DFT results

Calculations on V2Si2O7 [P-1] with r2SCAN+U yield a highest magnetic moment on any atom of 1.55 Bohr magnetons, a magnetic polarization J of 0.00 T and an energetic preference for ferromagnetism over the lowest-lying alternative ordering of -4 meV per magnetic atom.